Computed values

F replacing O (F_O) in ethylene glycol (C₂H₆O₂) (4a site at x = 0.23, y = 0.51, z = 0.65, in equilibrium with the competing phases the host would decompose into) was studied in r2SCAN+rVV10 with HSE06 band edges, where its formation energy for EF in the middle of the band gap equals 0.68 eV.
Within r2SCAN+rVV10 with HSE06 band edges, vanadium replacing Sb in rhombohedral BiSbTe₃ (R3m, rhombohedral) (at the defect's most favorable μ limit) is found to have a formation energy for EF in the middle of the band gap of 0.30 eV.
Within r2SCAN+rVV10 with HSE06 band edges, antisite Se on the Te sublattice (Se_Te) in tetradymite-type Bi₂Te₂Se (R3̄m, rhombohedral) (at the defect's most favorable μ limit) is found to have a formation energy for EF in the middle of the band gap of 0.01 eV.
N replacing O (N_O) in monoclinic ZnAgPO₄ (P2₁/c, monoclinic) (4e site, x = 0.48, y = 0.54, z = 0.72, in the growth limit that most favours the defect) was studied in r2SCAN with HSE06 band edges, where its formation energy for EF in the middle of the band gap equals 3.98 eV.